Calculated properties

## 4H-SiC (P63mc), Ir on C's site, 4H polytype, quasi-cubic (k) C site, charge +1, no free-carrier scattering, averaged over directions
PBEsol (partly with r2SCAN force constants) + T-matrix and Boltzmann transport results
remark: the same calculation in r2SCAN missed its lab check on dopants that give free carriers; the defect's scattering is probably a little low; from a small supercell, whose images affect the defect strongly
lattice thermal conductivity at 300 K (1e17 defects/cm³): 420 W/(m K)
lattice thermal conductivity at 300 K (1e18 defects/cm³): 395 W/(m K)
lattice thermal conductivity at 300 K (1e19 defects/cm³): 303 W/(m K)
lattice thermal conductivity at 300 K (1e20 defects/cm³): 127 W/(m K)